Within r2SCAN, tetragonal Ni5GaAs (P4/mmm) is found to have a ΔHf of -0.30 eV per atom. Within r2SCAN, tetragonal Zr2PtRu3Si4 (P-4m2) is found to have an electronic density of states near the Fermi level (within about 0.2 eV) of 0.555 states/eV per atom. Within r2SCAN, monoclinic Sc3Au2Zn2Sn2 (Cm) is found to have a bulk modulus B of 92 GPa. Within AM05+U+SOC, orthorhombic YCoAlGa (Cmc21) is found to have an electronic density of states near the Fermi level (within about 0.2 eV) of 0.759 states/eV per atom.